{"formula": "Zn2SnO4 (P4122) with Sb on 3.12% of the Zn sites (7.7×10²⁰ cm⁻³)", "case": "periodic array of neutral dopants, site beside 4 O, at the undoped r2SCAN lattice, site symmetry 2, no spin-orbit coupling", "xc": "r²SCAN", "remark": "the same calculation in HSE06 missed its lab check", "theoretical carrier-induced bandgap shift at matched electron density (undoped host, uniform neutralising background) [eV]": -0.010, "blue shift of the absorption edge of the undoped host at the same electron concentration in jellium [eV]": 0.955, "electron optical effective mass (undoped host, same electron concentration, jellium background) [m_e]": 0.398, "unscreened plasma energy ħω_p of the undoped host at the same electron density in jellium [eV]": 1.63}
{"formula": "Ni(CH2CHCH2)2* scission to Ni(CH2CHCH2)(CH2CHCH)* + H* over Ni-terminated δ-phase Ni2Si (100) (lattice axes b < a < c) carrying 6.7 preadsorbed CH3 per nm²", "case": "in-plane cell area 1.05 nm²", "xc": "optB88-vdW//rev-vdW-DF2", "remark": "the same calculation in rev-vdW-DF2 missed its lab check on clean surfaces' barriers; the surface itself rearranges; the layer rearranges into a higher form than its reference, and a lower one may exist; getting through the layer probably has a higher barrier; it binds differently on the clean surface", "ΔEa,app (covered − clean), with gas-phase reference states [eV]": 2.30}